When In3TeSe3 (R-3, no. 148) (at 300 K) is calculated with r2SCAN+rVV10, the median heat-carrier speed in the most thermally conductive direction is 1.4 km s⁻¹ and the median lifetime of heat-carrying phonons along the direction of highest thermal conductivity is 19 ps.
When electrons in PKU-5 (Al4B6O15) is calculated with r2SCAN + SOC, the Seebeck coefficient S at T = 900 K and doping concentration 1e+18 cm⁻³ is -573 uV/K, the Seebeck coefficient S at T = 900 K and doping concentration 1e+19 cm⁻³ is -375 uV/K, the Seebeck coefficient S at T = 900 K and doping concentration 1e+20 cm⁻³ is -188 uV/K and the Seebeck coefficient S at T = 900 K and doping concentration 1e+21 cm⁻³ is -46 uV/K.
When ZrMnTlF7 (Cmcm, no. 63) is calculated with r2SCAN+U, the nearest-neighbour Zr–F distance is 2.03 Å, the nearest-neighbour Mn–F distance is 2.13 Å and the nearest-neighbour Tl–F distance is 2.91 Å.
We ran r2SCAN+rVV10 on AgLaBaTe2S (Cmcm, no. 63) (remark: without LO-TO splitting) and found that its highest-frequency Γ mode without LO–TO splitting is 246 1/cm.